Computed values

elementary step Ti(CH3)Cl2* → TiCl2* + CH3* over the Si termination of C49-TiSi2(021) indexed with a < c < b
functional: r²SCAN+rVV10//rev-vdW-DF2
remark: this method puts whole depositions too far uphill; the surface itself rearranges
ΔE_rxn (species adsorbed separately): -0.74 eV

COH(a) → OH(a) + C(a) on the iridium (111) surface
functional: RPBE//rev-vdW-DF2
remark: not checked against measurements
ΔE_rxn (species adsorbed separately): 1.01 eV

methylated amorphous SiO2 (a model of SiOCH), with 2.8 Si-CH3 and 1.4 OH per nm², reaction [C5H9O2]* + Ru(EtCp)2 → EtCp* + [C5H9O2]Ru(EtCp) (Ru(EtCp)2 = bis(ethylcyclopentadienyl)ruthenium) at a full inhibitor layer of pivalic acid (bound by tBuCOOH + OH* → C5H9O2* + H2O; 0.7 per nm²), 1.45 nm² cell
functional: r²SCAN+rVV10
remark: not checked against measurements; one patch of a glass that a learned potential made; the slab may have a lower form
E(separated products) − E(separated reactants): 2.90 eV

PF* + * → F* + P* on Ru(0001), with * a surface site
functional: optB88-vdW//rev-vdW-DF2
remark: not checked against measurements
ΔE_rxn (species adsorbed separately): -0.01 eV

RhO–acac bond cleavage in RhO(acac)*, leaving RhO* and acac*, on Rh(111), acac: acetylacetonate
functional: optB88-vdW//rev-vdW-DF2
remark: this method puts whole depositions too far uphill
ΔE_rxn (species adsorbed separately): 0.81 eV

4H-SiC(0001) surface with one OH group bonded to each topmost Si, reaction O-H* + HfCl4 → O-HfCl3* + HCl, surface cell area 0.98 nm²
functional: rev-vdW-DF2//r²SCAN+rVV10
remark: not checked against measurements; on the hexagonally stacked one of this polytype's two terraces
reaction energy to the adsorbed products, relative to the separated reactants: -1.19 eV
E(separated products) − E(separated reactants): -0.84 eV
reaction energy for desorption of the gaseous product: 0.35 eV

MoN_ads → Mo_ads + N_ads on the (111) surface of molybdenum
functional: rev-vdW-DF2
remark: this method puts whole depositions too far uphill
ΔE_rxn (species adsorbed separately): -0.32 eV

amorphous TiO2 surface with an OH density of 4.1 nm⁻², reaction [C4H9O3P]H* + MoO2Cl2 → [C4H9O3P]MoO2Cl* + HCl at a full inhibitor layer of butylphosphonic acid (bound by BuPO3H2 + OH* → PC4H10O3* + H2O; 3.4 per nm²), surface cell area 1.46 nm²
functional: optB88-vdW//r²SCAN+rVV10
remark: not checked against measurements; a chelated product may be lower; one patch of a glass that a learned potential made; the separated products may be too high
E(separated products) − E(separated reactants): 0.26 eV

β-Si3N4(0001) surface with OH and NH densities of 6.0 and 6.0 nm⁻², respectively, reaction O-H* + Hf(MeCp)2Me2 → O-Hf(MeCp)2Me* + CH4 (Hf(MeCp)2Me2 = dimethylbis(methylcyclopentadienyl)hafnium), surface cell area 1.50 nm²
functional: ωB97M-V//r²SCAN+rVV10
remark: not checked against measurements; the slab has a lower form
reaction energy to the adsorbed products, relative to the separated reactants: -2.67 eV
E(separated products) − E(separated reactants): -2.49 eV
ΔE, separated reactants → separated products, annealed surface: -2.61 eV
reaction energy for desorption of the gaseous product: 0.18 eV

the reaction Al(CH3CH(CH2)CH3)F2* → Al(CH3CH(CH2)CH3)F* + F* on Al-terminated Al3Ta(110)
functional: r²SCAN+rVV10//rev-vdW-DF2
remark: this method puts whole depositions too far uphill
ΔE_rxn (species adsorbed separately): 0.84 eV

the reaction Mo(NH2)(PF3)3* → Mo(NH)(PF3)3* + H* on Mo/N-terminated β-Mo2N(001)
functional: rev-vdW-DF2
remark: this method puts whole depositions too far uphill
ΔE_rxn (species adsorbed separately): 0.35 eV

reaction Mo((CH3)3CN)* → Mo(CH3C(CH2)(CH3)N)* + H* on Mo/Si-terminated tetragonal MoSi2(110)
functional: optB88-vdW//rev-vdW-DF2
remark: this method puts whole depositions too far uphill
ΔE_rxn (species adsorbed separately): 0.23 eV

reaction Al(C2H5)3Cl* + Ti(CH3)Cl2* → Al(C2H5)2Cl* + Ti(C2H5)(CH3)Cl2* on the Al-terminated Al3Ti(110) surface
functional: RPBE//rev-vdW-DF2
remark: this method puts whole depositions too far uphill
ΔE_rxn (species adsorbed separately): -0.16 eV

reaction Rh(C2H4)2(Cp)* → Rh(C2H4)2* + (Cp)* on Si-terminated MnP-type RhSi(011) (axes b < a < c)
functional: RPBE//rev-vdW-DF2
remark: this method puts whole depositions too far uphill
ΔE_rxn (species adsorbed separately): -1.22 eV

W (110), bare, reaction [C2H6N]* + HfCp2Cl2 → Cl* + [C2H6N]Hf(C5H5)2Cl (HfCp2Cl2 = dichlorobis(cyclopentadienyl)hafnium) at a full inhibitor layer of bis(dimethylamino)dimethylsilane (bound by SiMe2(NMe2)2 → SiC4H12N* + C2H6N*; 1.3 per nm²), surface cell area 1.48 nm²
functional: r²SCAN+rVV10
remark: not checked against measurements
reaction energy to the adsorbed products, relative to the separated reactants: -0.12 eV
E(separated products) − E(separated reactants): 0.79 eV

reaction AlBr* + H* → Al* + HBr* on Al-terminated γ-TiAl(110)
functional: rev-vdW-DF2
remark: this method puts whole depositions too far uphill
ΔE_rxn (species adsorbed separately): 2.50 eV

SiH3Cl* → SiH3* + Cl* on the Si-terminated TaSi2(10-12) surface
functional: r²SCAN+rVV10//rev-vdW-DF2
remark: not checked against measurements
ΔE_rxn (species adsorbed separately): -0.61 eV

Si(111) with one F bonded to every outermost Si atom, etch step (*Si)3SiF + F(g) → (*Si)2SiF2 + *Si• (F• breaking the Si-Si back bond), 1.15 nm² supercell
functional: HSE06-D3(BJ)//r²SCAN+rVV10
remark: not checked against measurements; its electronic state is in doubt
reaction energy relative to the separated reactants: -3.24 eV

amorphous HfO2 surface with an OH density of 6.7 nm⁻², reaction O-H* + HfCp(NMe2)3 → O-Hf(C5H5)(NMe2)2* + HNMe2 (HfCp(NMe2)3 = (cyclopentadienyl)tris(dimethylamido)hafnium) at a full inhibitor layer of benzenethiol (bound by PhSH + OH* → C6H5S* + H2O; 4.2 per nm²), surface cell area 1.19 nm²
functional: ωB97M-V//r²SCAN+rVV10
remark: not checked against measurements; a surface atom is drawn up, over an unknown barrier; one patch of a glass that a learned potential made; the separated products may be too high
E(separated products) − E(separated reactants): 0.31 eV

SiClN(CH3)2(ads) → SiN(CH3)2(ads) + Cl(ads) on TiSi(210) (Si termination, b < c < a setting)
functional: RPBE//rev-vdW-DF2
remark: not checked against measurements
ΔE_rxn (species adsorbed separately): 0.06 eV

pristine TiN(100), reaction SiH2I2 → SiH2I* + I* at a full inhibitor layer of butanethiol (bound by BuSH → C4H9S* + ½ H2; 5.6 per nm²), less one molecule per cell,, surface cell area 1.78 nm²
functional: rev-vdW-DF2//r²SCAN+rVV10
remark: not checked against measurements; the reference layer relaxed to a lower form
reaction energy to the adsorbed products, relative to the separated reactants: -0.39 eV

the reaction HN(CH3)2* → CH3NHCH2* + H* on Al/Co-terminated CoAl(110)
functional: RPBE//rev-vdW-DF2
remark: not checked against measurements
ΔE_rxn (species adsorbed separately): -0.14 eV

CHOH* → HCO* + H* on Co(0001)
functional: RPBE//rev-vdW-DF2
remark: not checked against measurements
ΔE_rxn (species adsorbed separately): -0.40 eV

the reaction CH3C(CH2)CCH* → CH2C(CH2)CCH* + H* on Ru/Si-terminated CsCl-type RuSi(110)
functional: rev-vdW-DF2
remark: not checked against measurements
ΔE_rxn (species adsorbed separately): 0.76 eV